With r2SCAN shifted to the HSE06 gap, we obtain for LiCuF₆ (C2/c) a n∞ of 2.18, an electronic dielectric constant of 4.76, a RI at 589 nm of 2.59, a zero-frequency electronic birefringence Δn(0) of 0.089, an optical anisotropy Δn (589 nm) of 0.133 and a photon energy at which the direct absorption coefficient reaches 1 μm⁻¹ of 2.50 eV.
Calculations on CaPtF6 (R-3) with r2SCAN shifted to the HSE06 gap yield a n∞ of 1.58, an electronic dielectric constant of 2.50, a RI at 589 nm of 1.60, a zero-frequency electronic birefringence Δn(0) of 0.018, an optical anisotropy Δn (589 nm) of 0.020 and an Abbe number of 51.
Calculations on LiNd₃SiS₇ (P6₃) with r2SCAN shifted to the HSE06 gap yield a n∞ of 2.49, an electronic dielectric constant of 6.21, a RI at 589 nm of 2.63, a zero-frequency electronic birefringence Δn(0) of 0.013, an optical anisotropy Δn (589 nm) of 0.019 and an Abbe number of 14.
With r2SCAN+rVV10 shifted to the HSE06 gap, we obtain for Ga2Te5 (C2/m) a n∞ of 3.58, an electronic dielectric constant of 12.8, a RI at 589 nm of 5.05, a zero-frequency electronic birefringence Δn(0) of 0.914, an optical anisotropy Δn (589 nm) of 3.023 and a photon energy at which the direct absorption coefficient reaches 1 μm⁻¹ of 1.25 eV.
With r2SCAN+rVV10 shifted to the HSE06 gap, we obtain for CH3Br (Cmc21) a n∞ of 1.67, an electronic dielectric constant of 2.77, a RI at 589 nm of 1.69, a zero-frequency electronic birefringence Δn(0) of 0.117, an optical anisotropy Δn (589 nm) of 0.125 and an Abbe number of 47.
Calculations on CuPt-ordered Ga2AsP (R3m) with r2SCAN shifted to the HSE06 gap yield a n∞ of 3.11, an electronic dielectric constant of 9.66, a RI at 589 nm of 3.55, a zero-frequency electronic birefringence Δn(0) of 0.002, an optical anisotropy Δn (589 nm) of 0.024 and a photon energy at which the direct absorption coefficient reaches 1 μm⁻¹ of 2.09 eV.
Calculations on WMo3Se4S4 (P-6m2) with r2SCAN+rVV10 shifted to the HSE06 gap yield a n∞ of 3.56, an electronic dielectric constant of 12.6, a RI at 589 nm of 4.46, a zero-frequency electronic birefringence Δn(0) of 0.771, an optical anisotropy Δn (589 nm) of 1.547 and a photon energy at which the direct absorption coefficient reaches 1 μm⁻¹ of 1.81 eV.
With r2SCAN+rVV10 shifted to the HSE06 gap, we obtain for SiPBr (Pmn21) a n∞ of 2.43, an electronic dielectric constant of 5.91, a RI at 589 nm of 2.57, a zero-frequency electronic birefringence Δn(0) of 0.096, an optical anisotropy Δn (589 nm) of 0.151 and an Abbe number of 14.